Simulation summary

crystal; space group; system; functional; wavenumber of the lowest-lying optical phonon at the Brillouin zone centre (negative if imaginary) [cm⁻¹]
Cd2SeTe; P-4m2; -0.8% biaxial strain in the (001) plane; bond-order (force field); 79.39
3R-MoSe2; #160; -; rev-vdW-DF2; 165.1
GeMoNiSi; #25; -; PET-OMat-S (machine-learned potential); 31.42
Ag2CO3; #11; +3% isotropic strain within the (100) plane; PET-OMAD-S+D3(BJ) (machine-learned potential); 20.37